compound & space group & functional & magnetic moment per atom [μB per atom] \\
\hline
Zr2AlC MAX phase & P63/mmc & LDA & 0.00 \\